First-principles data

Q: What does PET-OMat-S (machine-learned potential) give for Fe4PdPtNi2 [P4/mmm] (2 + 2 superlattice)?
A: The formation energy is -0.11 eV per atom.